| compound | symmetry | theory | electronic density of states at the Fermi level N(EF) [per eV per atom] |
|---|---|---|---|
| Nb21 S8 | I4/m | r²SCAN | 0.57 |